DFT results

vdW-DF-cx predicts that indium substituting for silicon (In_{Si}) (13-fold site) in Si4 Zr5 in P63/mcm (1-in-16 replacement) has a density of states within about 0.4 eV of the Fermi level of 0.578 states/eV per atom.

GGA-PBEsol predicts that indium substituting for zinc (In_{Zn}) (site 1 of 2) in Cr1 Zn6 in I4/mmm (1-in-24 replacement) has a density of states within about 0.4 eV of the Fermi level of 0.423 states/eV per atom, a spin polarisation near the Fermi level of -6.81 %, a net spin moment of the cell of 0.412 μB and a largest spin moment on one atom of 1.299 μB.

mBEEF predicts that Pd2In3 in P-3m1 (remark: doubtful) has a density of states within about 0.4 eV of the Fermi level of 0.298 states/eV per atom.

GGA-PBEsol gives Ga substituting for Au in Au2Pd3Sn2 in C2/m (1 in 8) a density of states within about 0.4 eV of the Fermi level of 0.347 states/eV per atom.

HSE06 hybrid DFT gives Ni1 Pd3 Se6 in R3 (remark: doubtful) a density of states within about 0.4 eV of the Fermi level of 0.347 states/eV per atom.

TM predicts that the neutral nickel vacancy (V_{Ni}) (11-fold site) in Ni5 Ta2 in C2/c (28 atoms per supercell) has a density of states within about 0.4 eV of the Fermi level of 0.869 states/eV per atom.

r²SCAN-L gives Ag1 F4 Mg1 in P21/c a density of states within about 0.4 eV of the Fermi level of 0.330 states/eV per atom.

HISS predicts that neutral helium in an interstitial position (He_{i}) in Ga5 In1 Sr5 in P-6m2 (33 atoms per supercell) has a density of states within about 0.4 eV of the Fermi level of 0.419 states/eV per atom.